Calculated properties

LAK on r2SCAN geometries gives GaAlAs2 (P-4m2) with O on 6.25% of the As sites (1.4×10²¹ cm⁻³) (ordered alloy, periodic array of neutral dopants, at the undoped r2SCAN lattice, site symmetry mm2, no spin-orbit coupling) (remark: not checked against measurements; another form is close in energy, and other methods may prefer it) a calculated mean energy of the 2nd-lowest spin-majority impurity band within the band gap above the VB edge of 1.68 eV, a calculated minimum energy of the second-lowest majority-spin defect band within the gap, measured from the valence-band edge of 1.50 eV, a calculated top of the second-lowest in-gap impurity band (majority spin) vs. VBM of 1.91 eV, a band filling of the second-lowest majority-channel impurity band inside the gap of 0.0 %, an O-projected weight of the second-lowest majority-spin impurity band within the bandgap of 4 % and a projection of the second-lowest majority-spin in-gap impurity band onto the atoms adjacent to O of 49 %. LAK on r2SCAN geometries predicts that Be-doped 4H-SiC (P6₃mc, 1.3×10²¹ cm⁻³, 2.78% of C sites substituted) (periodic array of neutral dopants, site beside 4 Si (quasi-cubic), at the undoped r2SCAN lattice, site symmetry 3m, no spin-orbit coupling) (remark: not checked against measurements; another form is close in energy, and other methods may prefer it; the valence band edge is ill-defined) has a calculated mean energy of the 2nd-lowest spin-majority impurity band within the band gap above the VB edge of 0.63 eV, a calculated minimum energy of the second-lowest majority-spin defect band within the gap, measured from the valence-band edge of 0.32 eV, a calculated top of the second-lowest in-gap impurity band (majority spin) vs. VBM of 0.84 eV, a band filling of the second-lowest majority-channel impurity band inside the gap of 100 %, a Be-projected weight of the second-lowest majority-spin impurity band within the bandgap of 26 % and a projection of the second-lowest majority-spin in-gap impurity band onto the atoms adjacent to Be of 27 %. HSE06 on r2SCAN geometries gives β-Ga2O3 (C2/m) with Mn on 4.17% of the Ga sites (1.6×10²¹ cm⁻³) (periodic array of neutral dopants, site beside 6 O, at the undoped r2SCAN lattice, site symmetry m, no spin-orbit coupling) (remark: not checked against measurements; another form is close in energy, and other methods may prefer it) a calculated mean energy of the 2nd-lowest spin-majority impurity band within the band gap above the VB edge of 4.03 eV, a calculated minimum energy of the second-lowest majority-spin defect band within the gap, measured from the valence-band edge of 4.00 eV, a calculated top of the second-lowest in-gap impurity band (majority spin) vs. VBM of 4.09 eV, a band filling of the second-lowest majority-channel impurity band inside the gap of 0.0 %, a Mn-projected weight of the second-lowest majority-spin impurity band within the bandgap of 67 % and a projection of the second-lowest majority-spin in-gap impurity band onto the atoms adjacent to Mn of 24 %. TASK on r2SCAN geometries gives Zn2SnO4 (P4122), with 6.25% of Zn replaced by Ta (1.5 × 10^21 cm^-3) (periodic array of neutral dopants, site beside 6 O, at the undoped r2SCAN lattice, site symmetry 1, no spin-orbit coupling) (remark: not checked against measurements; its carriers are neither clearly free nor bound) a calculated mean energy of the 2nd-lowest spin-majority impurity band within the band gap above the VB edge of 1.96 eV, a calculated minimum energy of the second-lowest majority-spin defect band within the gap, measured from the valence-band edge of 1.71 eV, a calculated top of the second-lowest in-gap impurity band (majority spin) vs. VBM of 2.03 eV, a band filling of the second-lowest majority-channel impurity band inside the gap of 100 %, a Ta-projected weight of the second-lowest majority-spin impurity band within the bandgap of 8 % and a projection of the second-lowest majority-spin in-gap impurity band onto the atoms adjacent to Ta of 34 %. HSE06 on r2SCAN geometries gives MgZnO2 (Pmc21) with Mo on 12.5% of the Mg sites (2.6×10²¹ cm⁻³) (ordered alloy, periodic array of neutral dopants, at the undoped r2SCAN lattice, site symmetry 1, no spin-orbit coupling) (remark: not checked against measurements; the host is distorted throughout the cell; another form is close in energy, and other methods may prefer it) a calculated mean energy of the 2nd-lowest spin-majority impurity band within the band gap above the VB edge of 2.19 eV, a calculated minimum energy of the second-lowest majority-spin defect band within the gap, measured from the valence-band edge of 2.06 eV, a calculated top of the second-lowest in-gap impurity band (majority spin) vs. VBM of 2.25 eV, a band filling of the second-lowest majority-channel impurity band inside the gap of 100 %, a Mo-projected weight of the second-lowest majority-spin impurity band within the bandgap of 65 % and a projection of the second-lowest majority-spin in-gap impurity band onto the atoms adjacent to Mo of 21 %. LAK on r2SCAN geometries predicts that C2/m β-Ga2O3 with 8.33% W-for-Ga substitution (3.2×10²¹ dopants per cm³) (periodic array of neutral dopants, site beside 6 O, at the undoped r2SCAN lattice, site symmetry m, no spin-orbit coupling) (remark: not checked against measurements) has a calculated mean energy of the 2nd-lowest spin-majority impurity band within the band gap above the VB edge of 3.49 eV, a calculated minimum energy of the second-lowest majority-spin defect band within the gap, measured from the valence-band edge of 3.40 eV, a calculated top of the second-lowest in-gap impurity band (majority spin) vs. VBM of 3.57 eV, a band filling of the second-lowest majority-channel impurity band inside the gap of 100 %, a W-projected weight of the second-lowest majority-spin impurity band within the bandgap of 78 % and a projection of the second-lowest majority-spin in-gap impurity band onto the atoms adjacent to W of 13 %.